DFT results

Crystal; Space group; System; Method; Remark; Result
Hg2ZnSTe2; I-4m2; Sb_S defect, site fraction 1/5; DFT-PBEsol; doubtful; "net spin moment of the cell 0.487 μB; largest spin moment on one atom 0.080 μB"
YRhNiB2C; I-4m2; -; DFT-PBEsol; -; density of states within about 0.4 eV of the Fermi level 0.213 states/eV per atom
TiMoSi4; C2/m; (001) surface, 7.1 Å film; HSE03; doubtful: it includes the strain energy of another functional's geometry; surface energy 1.4 J/m2
Y2Ga3Al3; Pmmm; -; DFT-HSE06; -; density of states within about 0.4 eV of the Fermi level 0.284 states/eV per atom
Al6AsSb5; Cm; neutral V_Al defect (site 1 of 6), vs. pure elements, 48 atoms/cell; TPSS; doubtful: it includes the strain energy of another functional's geometry; formation energy 2.3 eV
Zr2Pd9Ga; P4/mmm; Ta_Zr defect, site fraction 1/4; DFT-PBEsol; -; substitution energy 1.2 eV
AgTeSe4(110) slab; P2/c; 7.9-Å-thick slab; WC; -; density of states within about 0.2 eV of the Fermi level 0.457 states/eV per atom
NbAu4Ag; P4/mmm; -; r²SCAN+SOC; doubtful: it includes the strain energy of another functional's geometry; formation energy -0.1 eV/atom